Calculated properties

Crystal & Space group & Case & Method & Remark & Result \\
\hline
NaAlTe2 & I4/mcm & -1% biaxial strain in the (001) plane & PET-OMAD-S (machine-learned potential) & - & E(ε) − E(0) 0.591 meV atom⁻¹; mean biaxial stress (tension positive) -0.360 GPa \\
ordered Ga$_{0.75}$Al$_{0.25}$As & P3m1, #156 & +2.4% strain applied along the [0001] axis & r²SCAN & - & E(ε) − E(0) 6.004 meV atom⁻¹; σ (uniaxial, tension positive) 3.541 GPa \\
Ge2SnSiO8 & Immm & -2.4% biaxial strain in the (010) plane & rigid-ion Morse (force field) & - & E(ε) − E(0) 20.95 meV atom⁻¹; mean biaxial stress (tension positive) -14.86 GPa \\
ordered ZnSe$_{0.5}$Te$_{0.5}$ & P3m1, #156 & biaxial ε$_∥$ = +1.5%, (11$\bar{2}$0) plane & revPBE & doubtful: it includes the strain energy of another functional's geometry & E(ε) − E(0) -1.215 meV atom⁻¹ \\
PdTe$_2$ & P$\bar{3}$m1, #164 & biaxial ε$_∥$ = +0.8%, (0001) plane & MACE-MPA-0 (machine-learned potential) & - & E(ε) − E(0) 0.995 meV atom⁻¹; mean biaxial stress (tension positive) 0.780 GPa \\
ordered W$_{0.75}$Mo$_{0.25}$S$_2$ & P$\bar{6}$m2, #187 & biaxial ε$_∥$ = +4.5%, (0001) plane & PET-OMAD-S+D3(BJ) (machine-learned potential) & - & E(ε) − E(0) 60.60 meV atom⁻¹; mean biaxial stress (tension positive) 12.18 GPa \\
alpha-LiAlO2 & R-3m & +1% uniaxial strain along [0001] & rigid-ion Morse (force field) & - & E(ε) − E(0) 0.614 meV atom⁻¹; σ (uniaxial, tension positive) 2.463 GPa \\
ordered SrHf$_{0.5}$Ti$_{0.5}$O$_3$ & Amm2, #38 & biaxial ε$_∥$ = -0.75%, (001) plane & LDA & - & E(ε) − E(0) 1.652 meV atom⁻¹; mean biaxial stress (tension positive) -2.579 GPa \\
HfSnO$_4$ & Cmmm, #65 & biaxial ε$_∥$ = +2%, (001) plane & GGA-PBE & - & E(ε) − E(0) 9.295 meV atom⁻¹; mean biaxial stress (tension positive) 5.988 GPa \\
ordered Zn$_2$Ge$_{0.5}$Si$_{0.5}$O$_4$ & I$\bar{4}$, #82 & ε = +4.5% along [100], all other strain components zero & rigid-ion Morse (force field) & - & E(ε) − E(0) 11.45 meV atom⁻¹; σ (uniaxial, tension positive) 6.849 GPa \\
Na3AgO & Pm-3m & -2.4% biaxial strain in the (001) plane, other dimensions held & LDA & - & E(ε) − E(0) 6.786 meV atom⁻¹; mean biaxial stress (tension positive) -2.548 GPa \\
ordered WS$_{1.75}$Te$_{0.25}$ & Cm, #8 & ε = +1.6% along [100], all other strain components zero & PET-MAD-S 1.6+D3(BJ) (machine-learned potential) & - & E(ε) − E(0) 3.482 meV atom⁻¹; σ (uniaxial, tension positive) 3.612 GPa \\
Rb$_2$Mg$_8$YLuSb$_8$ & C2/m, #12 & biaxial ε$_∥$ = +2%, (001) plane & PET-OMAD-S (machine-learned potential) & - & E(ε) − E(0) 5.128 meV atom⁻¹; mean biaxial stress (tension positive) 1.376 GPa \\
Au5Cu3Sn8 & C2/m & +1.5% biaxial strain in the (001) plane & MACE-MPA-0 (machine-learned potential) & - & E(ε) − E(0) 2.277 meV atom⁻¹; mean biaxial stress (tension positive) 1.076 GPa \\
HfO2 & P42/nmc & +1% biaxial strain in the (001) plane & GGA-PBE & - & E(ε) − E(0) 3.688 meV atom⁻¹; mean biaxial stress (tension positive) 5.531 GPa \\
Ba$_2$LaCu$_2$TlO$_7$ & Pmm2, #25 & -0.5% strain applied along the [001] axis & GGA-PBEsol & - & E(ε) − E(0) 0.166 meV atom⁻¹; σ (uniaxial, tension positive) -0.615 GPa \\